crystal	symmetry	system	theory	remark	result
Sn$_2$O$_3$	R$\bar{3}$, no. 148	(0001) face, terminated by Sn over 3 O, from the bulk band edges	HSE06	-	ionisation energy 5.48 eV
Ta$_2$O$_5$	Pmmn, no. 59	(110) face, terminated by O over TaO, from the bulk band edges	r2SCAN	-	ionisation energy 6.92 eV
ZnAs$_2$O$_4$	P2$_1$/c, no. 14	vacancy on the arsenic sublattice (V$_{As}$), 4e (0.01, 0.73, 0.09)	HSE06	-	transition level (-/3-) above E$_v$ 3.77 eV; transition level (-/3-) below E$_c$ 1.07 eV
Ag$_2$MgSiS$_4$	I$\bar{4}$, no. 82	(112) face, terminated by S over 2 S, from the bulk band edges	r2SCAN	-	EA 4.24 eV
ordered Mg$_{0.25}$Cd$_{0.75}$O	P$\bar{4}$3m, no. 215	(210) face, terminated by Cd (out of MgCd) over O, a half-occupied layer of Cd and O, from the bulk band edges	r2SCAN	-	ionisation energy 5.47 eV
Y7Pd2Se2	Imm2	(010) surface, ending in Y over Y and Y	r2SCAN	-	work function 3.37 eV
ordered crystalline InGaZnO$_4$	P2/m, no. 10	interstitial magnesium (Mg$_{i}$) diffusion, 2+ charge state	r2SCAN	-	migration barrier height along [0 1 0] 1.02 eV; upper bound on the migration barrier in the (0 0 1) plane 1.56 eV
Al$_2$GeSe	I$\bar{4}$2d, no. 122	silicon dopant on an aluminum site (Si$_{Al}$), growth conditions most conducive to defect formation	r2SCAN with HSE06 band edges	further charges may be stable	E$_{form}$ (E$_F$ at midgap) 1.31 eV
ThPo$_2$	P$\bar{3}$m1, no. 164	-	r2SCAN+rVV10	-	theoretical smallest direct gap including spin–orbit coupling (SOC) 1.03 eV
MgMo2O5	Cmcm	(100) surface, ending in half a plane of MgMo2O5 over MgMo2O5	r2SCAN+U	-	theoretical E$_g$,surf 1.10 eV
KBiS$_2$	R$\bar{3}$m, no. 166	barium dopant on a potassium site (Ba$_{K}$)	HSE06	-	donor level (+/0) above E$_v$ 2.14 eV; donor level (+/0) below E$_c$ 0.00 eV
Cs$_3$NaPt$_2$(CN)$_8$·3H$_2$O	C2/c, no. 15	(010) face, terminated by Cs (out of CsH$_2$) over Pt$_2$C$_8$N$_6$, 2 N, 2 H (out of CsH$_2$) and 4 H, from the bulk band edges	r2SCAN+rVV10	-	EA 3.60 eV
Rh$_{0.083}$Sb$_{1.917}$Te$_3$	R$\bar{3}$m, no. 166	random substitutional alloy	r2SCAN+rVV10	-	average antimony–tellurium nearest-neighbour (NN) separation 3.08 Å; average rhodium–tellurium nearest-neighbour (NN) separation 2.72 Å
Ba$_2$GeTe$_2$Se$_2$	P2$_1$/m, no. 11	nitrogen dopant on a tellurium site (N$_{Te}$), 2e (0.61, 0.25, 0.91)	HSE06	-	transition level (+/-) above E$_v$ 0.91 eV; transition level (+/-) below E$_c$ 0.64 eV
cubic AlAs	-	carbon–silicon complex (C$_{As}$–Si$_{Al}$)	HSE06	-	total spin moment for q = 0 0 Bohr magnetons
ZnSiSb$_2$	I$\bar{4}$2d, no. 122	carbon dopant on an antimony site (C$_{Sb}$), growth conditions most conducive to defect formation	r2SCAN+rVV10 with HSE06 band edges	-	E$_{form}$ (E$_F$ at midgap) 2.21 eV
Sr2GdRuO6	P21/c	(001) surface, ending in 2 O over GdRu, from the bulk band edges	r2SCAN	-	EA 3.69 eV
ordered Mg$_{0.5}$Zn$_{0.5}$S	P$\bar{4}$m2, no. 115	sulfur on the zinc site (S$_{Zn}$), growth conditions most conducive to defect formation	r2SCAN with HSE06 band edges	-	E$_{form}$ (E$_F$ at midgap) 2.18 eV
hexagonal-diamond Ge	P63/mmc	P on Ge's site, in the growth that favours it most	r2SCAN with HSE06 band edges	further charges may be stable	E$_{form}$ (E$_F$ at midgap) 0.53 eV
BaLa$_2$O$_4$	Fd$\bar{3}$m, no. 227	magnesium dopant on a lanthanum site (Mg$_{La}$)	HSE06	-	transition level (+/-) above E$_v$ 1.23 eV; transition level (+/-) below E$_c$ 3.61 eV
Zn$_2$PN$_3$	Cmc2$_1$, no. 36	(110) face, terminated by a half-occupied layer of Zn over N, from the bulk band edges	HSE06	-	EA 2.25 eV
Ba$_4$Ge$_3$S$_9$Cl$_2$	P6$_3$, no. 173	(10$\bar{1}$0) face, terminated by S (out of BaS) over a half-occupied layer of Cl, Ba (out of BaS) and S	r2SCAN+rVV10	-	E$_{surf}$ 0.41 J m-2
Zn$_3$Se$_2$S	Cc, no. 9	aluminum dopant on a zinc site (Al$_{Zn}$), Wyckoff position 4a (0.0, 0.24, 0.51)	r2SCAN with HSE06 band edges	-	donor level (+/0) below E$_c$ 0.03 eV
ZrNiBi	F-43m	dilute Si solute	r2SCAN	it replaces Bi	solution energy at the solubility limit 0.01 eV; volume difference relative to the pure host -11.6 Å³ per solute atom